Computed values

[PBEsol (partly with r2SCAN force constants) + T-matrix and Boltzmann transport] 4H-silicon carbide, fluorine interstitial, 4H polytype, +1 charge state, defect concentration 1×10²⁰ cm⁻³, free-carrier scattering neglected, directionally averaged (remark: the same calculation in r2SCAN missed its lab check on dopants that give free carriers; the defect's scattering is probably a little low; rough, as an atom is too loosely held to be harmonic): drop in κ_lat at T = 300 K = 45 %, defect contribution to the thermal resistivity at 300 K = 1.9 m K/kW
[PBEsol (partly with r2SCAN force constants) + T-matrix and Boltzmann transport] beta-gallium(III) oxide in C2/m, cerium on the gallium site, 1×10²⁰ defects per cm³ on octahedral gallium sites, each of charge +1, ignoring scattering by free electrons and holes, mean over crystal directions (remark: the same calculation in r2SCAN missed its lab check on dopants that give free carriers; the defect's scattering is probably a little low; probably a little high, from the phonon mesh): drop in κ_lat at T = 300 K = 29 %, defect contribution to the thermal resistivity at 300 K = 25 m K/kW